DFT results

Compound  Symmetry  Theory  Remark  ΔH_mix relative to KLuTe2 (R-3m) and KYTe2 (R-3m) [meV per atom]
K3Y2LuTe6  C2/m  WC  doubtful: it includes the strain energy of another functional's geometry  0.442